Computed values

crystal & symmetry & theory & electron-phonon resistivity at 300 K [micro-ohm cm] \\
\hline
Zr2PdSb3 & P-4m2 & PBEsol & 39 \\